Simulation summary

compound  space group  system  functional  remark  lattice contribution to the thermal conductivity at 200 K [W/m·K]  lattice contribution to the thermal conductivity at 400 K [W/m·K]  lattice contribution to the thermal conductivity at 600 K [W/m·K]
C  Fd-3m  Co on C's site, charge -2, 3 unpaired electrons, no free-carrier scattering, 1e20 defects/cm³  r2SCAN + T-matrix and Boltzmann transport  this method missed its lab check on dopants that give free carriers; leaves out scattering by the defect's spin or reorientation  992  487  415
zinc-blende boron monophosphide  F-43m  H_P, charge -1, 1 unpaired electron, H relaxed off the site, no free-carrier scattering, 1e20 defects/cm³  PBEsol (partly with r2SCAN force constants) + T-matrix and Boltzmann transport  the same calculation in r2SCAN missed its lab check on dopants that give free carriers; leaves out scattering by the defect's spin or reorientation; from a small supercell, whose images affect the defect strongly  185  95.5  71.0
wurtzite zinc monoxide  -  Ce_Zn, charge +2, no free-carrier scattering, 1e20 defects/cm³, averaged over directions  PBEsol (partly with r2SCAN force constants) + T-matrix and Boltzmann transport  the same calculation in r2SCAN missed its lab check on dopants that give free carriers; the defect's scattering is probably a little low  29.3  17.3  12.1
4H-SiC  P63mc  interstitial F, 4H polytype, charge +1, no free-carrier scattering, 1e20 defects/cm³, averaged over directions  PBEsol (partly with r2SCAN force constants) + T-matrix and Boltzmann transport  the same calculation in r2SCAN missed its lab check on dopants that give free carriers; the defect's scattering is probably a little low; rough, as an atom is too loosely held to be harmonic  393  167  110